| Compound | System | Method | Remark | Polarization switching barrier [meV per 4-atom cell] |
|---|---|---|---|---|
| SnS-type SnSe monolayer | at -2% strain along the zigzag axis with the other axis held, uniform polarization reversal at fixed lattice | r2SCAN meta-GGA | not checked against measurements | 113.73 |